We ran HSE06 on r²SCAN geometries on a Zn atom (bonded to 4 O; 3.78 Å from the defect) at an O vacancy holding one H (charge -1; as H on metal; the missing O was bonded to 2 In, 1 Ga and 1 Zn; nearest metals Ga at 2.1 Å, In at 2.2 Å, Zn at 2.2 Å, In at 2.4 Å and Zn at 3.2 Å) in a-InGaZnO (In:Ga:Zn = 1:3:2) (remark: such values missed their lab check; a learned potential made the glass; it may ionize in a larger cell; metals trap two of the electrons, and in HSE06 such forms are almost never as stable as charge +1; the sign means little, as η is near 1) and found that its ⁶⁷Zn NMR quadrupolar coupling parameter C_Q is -22.7 MHz. When a Zn atom (bonded to 4 O; to 5 O without the defect; 2.65 Å from the defect) at an O vacancy with one H 3.9 Å away (charge -1; as H on metal; the missing O was bonded to 1 In and 3 Zn; the metals nearest to the vacant site are Zn at 1.5 Å, Zn at 1.7 Å, Zn at 1.8 Å, Zn at 2.6 Å and Zn at 2.9 Å) in amorphous ternary oxide containing indium and zinc in a mole ratio of 1 to 3 is calculated with DFT (r2SCAN) (remark: such values missed their lab check; a learned potential made the glass; metals trap two of the electrons, and in HSE06 such forms are almost never as stable as charge +1), the ⁶⁷Zn NMR quadrupolar coupling parameter C_Q is 19.5 MHz and the EFG asymmetry parameter η is 0.82. We ran r²SCAN with semicore states on a Zn atom (bonded to 5 O at 1.98 to 2.19 Å) in a-InGaZnO (In:Ga:Zn = 1:3:6) (quenched sample no. 5, free of defects) (remark: such values missed their lab check; a learned potential made the glass) and found that its ⁶⁷Zn NMR quadrupolar coupling parameter C_Q is 9.3 MHz. We ran DFT (r2SCAN) on a Zn atom (bonded to 4 O; 3.72 Å from the defect) at interstitial H (charge -1; as a hydroxyl; nearest metals Zn at 2.4 Å, In at 2.8 Å, In at 2.9 Å, In at 3.0 Å and In at 3.1 Å) in amorphous ternary oxide containing indium and zinc in a mole ratio of 2 to 1 (remark: such values missed their lab check; a learned potential made the glass; metals trap two of the electrons, and in HSE06 such forms are almost never as stable as charge +1) and found that its ⁶⁷Zn NMR quadrupolar coupling parameter C_Q is 16.5 MHz and its EFG asymmetry parameter η is 0.68. We ran LAK on r²SCAN geometries on a Zn atom (bonded to 4 O at 1.89 to 2.15 Å) in amorphous ternary oxide containing gallium and zinc in a mole ratio of 1 to 2 (quenched sample no. 7, free of defects) (remark: such values missed their lab check; a learned potential made the glass) and found that its ⁶⁷Zn NMR quadrupolar coupling parameter C_Q is 27.7 MHz. We ran HSE06 on r²SCAN geometries on a Zn atom (bonded to 4 O; 3.23 Å from the defect) at interstitial H (charge -1; as a hydroxyl; nearest metals Zn at 2.5 Å, Zn at 2.5 Å, In at 2.7 Å, In at 2.9 Å and Zn at 3.0 Å) in amorphous ternary oxide containing indium and zinc in a mole ratio of 1 to 2 (remark: such values missed their lab check; a learned potential made the glass; it may ionize in a larger cell; metals trap two of the electrons, and in HSE06 such forms are almost never as stable as charge +1; includes a lasting rearrangement of the glass) and found that its ⁶⁷Zn NMR quadrupolar coupling parameter C_Q is -32.3 MHz. When a Zn atom (bonded to 4 O; 3.23 Å from the defect) at an O vacancy holding one H (charge -1; as H on metal; the missing O was bonded to 1 Ga and 2 Zn; nearest metals Ga at 1.5 Å, Zn at 1.5 Å, Zn at 1.9 Å, Zn at 3.1 Å and Zn at 3.2 Å) in amorphous Ga-Zn oxide (Ga:Zn = 1:5) is calculated with LAK on r²SCAN geometries (remark: such values missed their lab check; a learned potential made the glass; it may ionize in a larger cell; metals trap two of the electrons, and in HSE06 such forms are almost never as stable as charge +1; the sign means little, as η is near 1), the ⁶⁷Zn NMR quadrupolar coupling parameter C_Q is -23.8 MHz. When a Zn atom (bonded to 4 O at 1.96 to 2.05 Å) in amorphous ternary oxide containing indium and zinc in a mole ratio of 1 to 1 (quenched sample no. 6, free of defects) is calculated with r²SCAN with semicore states (remark: such values missed their lab check; a learned potential made the glass), the ⁶⁷Zn NMR quadrupolar coupling parameter C_Q is 15.2 MHz. We ran LAK on r²SCAN geometries on a Zn atom (bonded to 4 O; 3.73 Å from the defect) at an O vacancy with one H 2.2 Å away (charge -1; as H on metal; the missing O was bonded to 2 Ga and 2 Zn; the metals nearest to the vacant site are Ga at 1.4 Å, Ga at 1.6 Å, Zn at 2.1 Å, Zn at 2.6 Å and Zn at 2.7 Å) in amorphous ternary oxide containing gallium and zinc in a mole ratio of 1 to 1 (remark: such values missed their lab check; a learned potential made the glass; metals trap two of the electrons) and found that its ⁶⁷Zn NMR quadrupolar coupling parameter C_Q is -23.3 MHz. We ran LAK on r²SCAN geometries on a Zn atom (neighbours O at 1.93, 1.95 and 1.96 Å; H at 1.73 Å; nearest metal Zn at 3.00 Å; 1.73 Å from the defect) at an O vacancy holding one H (charge -1; as H on metal; the missing O was bonded to 2 In and 2 Zn; nearest metals Zn at 2.0 Å, In at 2.0 Å, Zn at 2.2 Å, In at 2.4 Å and Zn at 3.1 Å) in a-InGaZnO (In:Ga:Zn = 5:1:6) (remark: such values missed their lab check; a learned potential made the glass; it may ionize in a larger cell; metals trap two of the electrons, and in HSE06 such forms are almost never as stable as charge +1) and found that its ⁶⁷Zn NMR quadrupolar coupling parameter C_Q is 19.9 MHz and its EFG asymmetry parameter η is 0.09. We ran DFT (r2SCAN) on a Zn atom (bonded to 5 O; 3.97 Å from the defect) at an O vacancy holding two H (charge +2; as one H on metal and a hydroxyl; the missing O was bonded to 2 In and 2 Zn; nearest metals Zn at 1.8 Å, In at 2.4 Å, In at 2.4 Å, Zn at 2.8 Å and Zn at 3.6 Å) in amorphous In-Zn oxide (In:Zn = 1:5) (remark: such values missed their lab check; a learned potential made the glass) and found that its ⁶⁷Zn NMR quadrupolar coupling parameter C_Q is 6.2 MHz and its EFG asymmetry parameter η is 0.16. We ran DFT (r2SCAN) on a Zn atom (bonded to 4 O; 2.10 Å from the defect) at an O vacancy (charge +2; the missing O was bonded to 2 In and 1 Zn; nearest metals Zn at 2.1 Å, In at 2.5 Å, In at 2.5 Å, Zn at 2.6 Å and In at 3.4 Å) in amorphous ternary oxide containing indium and zinc in a mole ratio of 5 to 1 (remark: such values missed their lab check; a learned potential made the glass) and found that its ⁶⁷Zn NMR quadrupolar coupling parameter C_Q is 22.1 MHz and its EFG asymmetry parameter η is 0.69. We ran LAK on r²SCAN geometries on a Zn atom (bonded to 5 O; 3.39 Å from the defect) at an O vacancy holding one H (charge +1; as H on metal; the missing O was bonded to 2 In and 1 Ga; nearest metals In at 2.1 Å, In at 2.3 Å, Ga at 2.7 Å, Zn at 3.0 Å and Ga at 3.2 Å) in a-InGaZnO (In:Ga:Zn = 2:1:3) (remark: such values missed their lab check; a learned potential made the glass; includes a lasting rearrangement of the glass) and found that its ⁶⁷Zn NMR quadrupolar coupling parameter C_Q is 11.1 MHz. When a Zn atom (bonded to 3 O and 1 H; to 4 O without the defect; 1.68 Å from the defect) at an O vacancy holding one H (charge +1; as H on metal; the missing O was bonded to 1 In, 1 Ga and 2 Zn; nearest metals Zn at 1.9 Å, Zn at 2.0 Å, Ga at 2.1 Å, In at 2.4 Å and In at 3.3 Å) in amorphous In-Ga-Zn oxide (In:Ga:Zn = 2:3:1) is calculated with LAK on r²SCAN geometries (remark: such values missed their lab check; a learned potential made the glass), the ⁶⁷Zn NMR quadrupolar coupling parameter C_Q is 16.8 MHz. When a Zn atom (bonded to 4 O; 3.54 Å from the defect) at interstitial H (charge -1; as a hydroxyl; nearest metals In at 2.6 Å, In at 2.6 Å, Ga at 2.7 Å, Ga at 2.8 Å and Ga at 3.0 Å) in a-InGaZnO (In:Ga:Zn = 1:2:1) is calculated with LAK on r²SCAN geometries (remark: such values missed their lab check; a learned potential made the glass; metals trap two of the electrons, and in HSE06 such forms are almost never as stable as charge +1; includes a lasting rearrangement of the glass), the ⁶⁷Zn NMR quadrupolar coupling parameter C_Q is 11.0 MHz. We ran LAK on r²SCAN geometries on a Zn atom (bonded to 4 O; 3.70 Å from the defect) at an O vacancy holding two H (charge 0; as two H on metals; the missing O was bonded to 2 In and 1 Ga; nearest metals In at 1.8 Å, In at 2.1 Å, Ga at 2.9 Å, In at 3.2 Å and In at 3.5 Å) in amorphous In-Ga-Zn oxide (In:Ga:Zn = 10:1:1) (remark: such values missed their lab check; a learned potential made the glass) and found that its ⁶⁷Zn NMR quadrupolar coupling parameter C_Q is 17.6 MHz.